Calculated properties

Formula	Symmetry	Theory	ΔEf [eV/atom]	experimental value
BiHgO2Cl	C2/c	r2SCAN+rVV10	-1.04	-
LaAl	Cmcm	PBE	-0.35	-
BaThPt2	Pmmn	r2SCAN	-1.10	-
C40 NbGe2	-	r2SCAN	-0.33	formation enthalpy = -87.1 kJ/mol (hexagonal, 298 K, derived from disproportionation temperature and thermodynamic data)
LaRhZn	Pnma	r2SCAN	-0.70	-
MgPtSi	Pnma	r2SCAN	-0.77	-
NaLuF4	P4/mmm	r2SCAN	-3.94	-
MgSnO3	R3c	r2SCAN+rVV10	-2.38	-